Formula & Symmetry & Case & Functional & Result & measured \\
\hline
rhombohedral Hf2 Ti5(10-17) slab & R-3m & - & PBEsol & E$_{surf}$ 1.94 J m-2 & - \\
Zr(HPO4)F2 & P-1 & - & r2SCAN+rVV10 & K$_{0}$ 37 GPa & - \\
tetragonal B3 Y4 & I4/mmm & - & r2SCAN & mass per unit volume 4.31 g/cc; energy above the convex hull of competing phases 112 meV/atom; cohesive energy E$_{c}$ 5.30 eV per atom; electronic DOS g(E$_{F}$) 0.67 per eV per atom & - \\
ZrTa3Fe7Co & P3m1 & - & PBEsol & modulus of elasticity in shear 105 GPa; E-modulus 272 GPa & - \\
monoclinic Si3 V5 & C2/m & without spin polarization & r2SCAN & heat of formation -0.57 eV per atom & Si3 V5 (I4/mcm): formation enthalpy -395 kJ/mol \\
trigonal Li3 O1 & P-3m1 & - & r2SCAN & volume per atom 11.7 Å³ per atom & - \\
LaCrGa3 & Pm-3m & - & SCAN & heat of formation -0.36 eV per atom & - \\
cubic B1 Ir6 Sc1 Sn1 & F-43m & - & HSE06 & theoretical VBM–CBM gap 0.00 eV & - \\